Co2Ni6Ir (space group C2/m)
functional: r2SCAN+SOC
orbital contribution to the Co magnetic moment with spins oriented along [1 0 −0.31]: 0.102 μB
orbital contribution to the Ir magnetic moment with spins oriented along [1 0 −0.31]: 0.134 μB
m_orb(Ir) for M ∥ b: 0.124 μB

MnPd3Al4 (space group P4/mmm, #123)
functional: r2SCAN+SOC
manganese orbital moment m_orb for S ∥ c: 0.021 μB
Mn orbital moment for magnetization along the a axis: 0.009 μB

Ca2LaNi9 (space group R-3m)
functional: r2SCAN+SOC
lanthanum orbital moment m_orb for S ∥ c: -0.006 μB
La orbital moment for magnetization along the a axis: -0.005 μB

VPd3Cu2 (space group P4/mmm)
functional: r2SCAN+SOC
m_orb(V) for M ∥ b: 0.013 μB
V orbital moment for magnetization along the a axis: 0.009 μB

MoMn2Ir (space group Imm2, #44)
functional: r2SCAN+SOC
Mo orbital moment for magnetization along the a axis: 0.036 μB
molybdenum orbital moment m_orb for S ∥ c: 0.007 μB

AgMnSe2 (space group P3m1, #156)
functional: r2SCAN+SOC
manganese orbital moment m_orb for S ∥ c: 0.024 μB
Mn orbital moment for magnetization along the a axis: 0.016 μB

hexagonal BaVSe3 (space group P63/mmc)
functional: r2SCAN+SOC
selenium orbital moment m_orb for S ∥ c: 0.019 μB
Se orbital moment for magnetization along the a axis: 0.018 μB

Y3MnAlS7 (space group P6_3, #173)
functional: r2SCAN+SOC
manganese orbital moment m_orb for S ∥ c: 0.006 μB
Mn orbital moment for magnetization along the a axis: 0.006 μB

Ni4Rh3Ir (space group C2/m, #12)
functional: r2SCAN+SOC
orbital contribution to the Ir magnetic moment with spins oriented along [1 0 0.48]: 0.085 μB
m_orb(Ir) for M ∥ b: 0.134 μB

YZr4Co5 (space group P4/mmm, #123)
functional: r2SCAN+SOC
yttrium orbital moment m_orb for S ∥ c: -0.008 μB
Y orbital moment for magnetization along the a axis: -0.008 μB

AgCrP2S6 (space group P2/c, #13)
functional: r2SCAN+SOC
m_orb(Cr) for M ∥ b: -0.014 μB
orbital contribution to the Cr magnetic moment with spins oriented along [1 0 0.22]: -0.015 μB

NiRh9Ir2 (space group P4/mmm)
functional: r2SCAN+SOC
nickel orbital moment m_orb for S ∥ c: 0.046 μB
iridium orbital moment m_orb for S ∥ c: 0.017 μB